At the r²SCAN+rVV10 level, AgNI in P21/c shows an average Bader volume of Ag of 20.3 Å^3, an average Bader volume of N of 19.4 Å^3 and an average Bader volume of I of 41.6 Å^3.